First-principles data

C₂H₆N₁₀S₂ (space group P-1), at 3 GPa by HSE06+D3(BJ) => lowest optical phonon at the zone centre (negative if imaginary) 107.2 cm⁻¹
Al₄NP₂Sb (space group Amm2) by PET-OMat-S (machine-learned potential) => volume 20 Å³/atom
CdInAsS (space group R3m) by PET-MAD-S 1.6 (machine-learned potential) => volume 27 Å³/atom
Ta₃Y₂S₆ (space group R32) by r²SCAN => volume 19 Å³/atom